Q: What does RPBE//rev-vdW-DF2 give for SiI3N(C(CH3)(NCH(CH3)2))(CH(CH3)2) adsorbed on Ni-terminated δ-Ni2Si(100) (axes b < a < c) (remark: the same calculation in rev-vdW-DF2 missed its lab check; a lower, chelated state may have been missed)?
A: The E_ad (negative = bound) is 0.58 eV and the formation energy relative to CH4(g), NH3(g), SiH4(g), HI(g) and H2(g) is 7.09 eV.

Q: What does r²SCAN+rVV10//rev-vdW-DF2 give for cyclo[CH2CH2CH2CH2CH2CH]* on Co(0001) (remark: the same calculation in rev-vdW-DF2 missed its lab check)?
A: The formation energy relative to CH4(g) and H2(g) is 4.47 eV.

Task: estimate the transition-state theory on r²SCAN-D4//PBE0-D3(BJ) result for the gas-phase reaction CrO2(OiPr)2 → CrO2(OH)(OiPr) + propene (remark: not checked against measurements).
Answer: lg(k∞/s⁻¹) at T = 200 °C -8.3, lg(k∞/s⁻¹) at T = 300 °C -4.4 and lg(k∞/s⁻¹) at T = 400 °C -1.7

Q: What does LDA on r²SCAN+rVV10 geometries give for a shorted capacitor of polar (Pca21) ZrO2 (001) between N-ended MoN(0001) electrodes (8 cation planes thick, NiAs-type MoN strained to fit the film, abrupt single-domain model, polarization counted from cubic fluorite) (remark: the same calculation in HSE06 missed its lab check; the electrode is strained by up to 7.6%; an electrode reconstructed)?
A: The Schottky barrier for electrons Φ_Bn (P away from the contact) is 1.39 eV, the E_C − E_F at the interface that the polarisation points towards is 2.74 eV, the hole Schottky barrier height with polarization pointing away from the interface is 2.43 eV and the hole SBH at the interface on the head side of the polarization vector is 1.08 eV.

Task: estimate the DD-r²SCAN result for interstitial Fe in zinc-blende SiGe (an ordered alloy, net spin 3 μB at charge +1 and 2 μB at charge 0) (remark: such values missed their lab check).
Answer: photon energy of vertical emission on electron capture at charge +1, if radiative 0.53 eV, E_abs for electron photoemission to the conduction band from q = 0 (vertical) 0.76 eV, E_em for hole capture at q = 0 (vertical, if radiative) 0.34 eV and E_abs for hole photoemission to the valence band from q = +1 (vertical) 0.57 eV

Q: What does PBEsol on r²SCAN geometries give for the (111) coherent twin boundary in Au (gold) (Fm-3m, cubic) (under 3% tensile strain along the plane's normal, counting the work against that constant stress) (remark: not checked against measurements)?
A: The fault energy per unit area is 8.1 mJ/m².

Task: estimate the HSE06 on r²SCAN geometries result for an O atom (bonded to 1 In, 1 Ga and 1 Zn at 1.91 to 2.13 Å) in low-density amorphous InGaZnO4 (5.53 g/cm³) (defect-free, quenched sample 2) (remark: such values missed their lab check; a learned potential made the glass).
Answer: ¹⁷O C_Q 5.56 MHz

Task: estimate the RPBE result for the Σ19 (331)[1-10] STGB in fcc Al (remark: the same calculation in r2SCAN missed its lab check).
Answer: GB energy 0.470 J/m^2

Q: What does r2SCAN give for CaCu5 (P6/mmm) (remark: not checked against measurements)?
A: The ρ₀λ product along a (constant mean free path approximation) is 12.5 ×10⁻¹⁶ Ω m², the resistivity–mean free path product for transport along c, constant-λ approximation is 6.69 ×10⁻¹⁶ Ω m² and the directionally averaged resistivity–mean free path product, constant-λ approximation is 9.67 ×10⁻¹⁶ Ω m².

Q: What does LDA give for layered hexagonal (held flat) AlN with Sc on 16.7% of the cation sites (clamped to the wurtzite phase's (0001) plane at -1% biaxial strain, one quasi-random Al40Sc8N48 cell) (remark: not checked against measurements)?
A: The a-axis lattice parameter is 3.131 angstrom and the cell length c is 4.428 angstrom.

Task: estimate the ωB97M-V//ωB97X-D3(BJ) result for gaseous Mo(NtBu)H2⁻ (quartet, anion of: (tert-butylimido)dihydridomolybdenum).
Answer: electronic energy of the doublet relative to the quartet 0.22 eV

Task: estimate the r²SCAN+rVV10 result for the reaction HfCl4 → HfCl3* + Cl* on ruthenium (0001) with 100% of its fcc hollows filled by adsorbed H (1.01 nm² cell) (remark: this method missed its lab check on barriers).
Answer: surface reaction barrier starting from the adsorbed state 0.93 eV and E_TS − E(separated reactants) 0.43 eV